Formula  Space group  Method  Result
Sn2Mg2La  #139  DFT (r2SCAN)  5d-projected local density of states at the Fermi level per eV per lanthanum atom 0.95; 4f-projected local density of states at the Fermi level per eV per lanthanum atom 0.15; 5s-projected local density of states at the Fermi level per eV per tin atom 0.058; 5p-projected local density of states at the Fermi level per eV per tin atom 0.40
InCo4Mg  #216  DFT (r2SCAN)  3d-projected local density of states at the Fermi level per eV per cobalt atom 1.01; 5s-projected local density of states at the Fermi level per eV per indium atom 0.038; 5p-projected local density of states at the Fermi level per eV per indium atom 0.52